Simulation summary

solid Sr(C2H12B2N)2(dme) (C2H12B2N has SMILES [BH3-][N+]([BH3-])(C)C), hypothetical molecular crystal built by substitution into the Ca analogue's structure, P-1, 4 f.u. per primitive cell by r2SCAN+rVV10//rev-vdW-DF2 (remark: the same calculation in rev-vdW-DF2 missed its lab check on differences between like compounds) -> electronic energy change on sublimation (no vibrational terms) 124.9 kJ mol⁻¹, sublimation enthalpy at 298 K from the static energy with a −2RT correction 120.0 kJ mol⁻¹
solid Cr(C17H23)2 (C17H23 has SMILES CC(C)(C)c1c[c-](C(C)(C)C)c2ccccc12), P21/c phase, molecular solid, 4 formula units in each primitive cell by PBE0-D4//rev-vdW-DF2 (remark: the same calculation in rev-vdW-DF2 missed its lab check on differences between like compounds) -> electronic energy change on sublimation (no vibrational terms) 136.5 kJ mol⁻¹, sublimation enthalpy at 298 K from the static energy with a −2RT correction 131.6 kJ mol⁻¹, D4 dispersion contribution to the static sublimation energy 164.5 kJ mol⁻¹
sublimation 1/2 Ga2(C6H14NO)2(Me)4(s) → GaC8H20NO(g) (C6H14NO has SMILES CC(C)N([O-])C(C)C), molecular crystal, P-1, Z = 1 per primitive cell, hypothetical packing taken from the Al analogue by r2SCAN+rVV10//rev-vdW-DF2 (remark: the same calculation in rev-vdW-DF2 missed its lab check on differences between like compounds) -> electronic energy change on sublimation (no vibrational terms) 149.9 kJ mol⁻¹, latent heat of sublimation at 298 K 143.4 kJ mol⁻¹
solid Ti(C15H27N2)(C7H7) (C15H27N2 has SMILES CC(C)(C)c1nc(C(C)(C)C)c(C(C)(C)C)[n-]1, C7H7 has SMILES C1=CC=C[CH-]C=C1), hypothetical molecular crystal built by substitution into the Zr analogue's structure, P21/c, 4 f.u. per primitive cell by r2SCAN+rVV10//rev-vdW-DF2 (remark: the same calculation in rev-vdW-DF2 missed its lab check on differences between like compounds) -> electronic energy change on sublimation (no vibrational terms) 132.1 kJ mol⁻¹, sublimation enthalpy at 298 K from the static energy with a −2RT correction 127.1 kJ mol⁻¹
solid Cu(hfac)2(C4H4N2) (C4H4N2 has SMILES c1cncnc1), molecules joined by long bonds, space group I41cd, 8 formula units per primitive cell by r2SCAN-D4//rev-vdW-DF2 (remark: the same calculation in rev-vdW-DF2 missed its lab check on differences between like compounds) -> electronic energy change on sublimation (no vibrational terms) 142.5 kJ mol⁻¹, sublimation enthalpy at 298 K from the static energy with a −2RT correction 137.5 kJ mol⁻¹, D4 dispersion contribution to the static sublimation energy 76.3 kJ mol⁻¹
solid Ta(iPr-amd)(C5Me5)(NtBu), molecular crystal, space group P212121, 4 formula units per primitive cell by r2SCAN+rVV10//rev-vdW-DF2 (remark: the same calculation in rev-vdW-DF2 missed its lab check on differences between like compounds) -> electronic energy change on sublimation (no vibrational terms) 135.1 kJ mol⁻¹, sublimation enthalpy at 298 K from the static energy with a −2RT correction 130.1 kJ mol⁻¹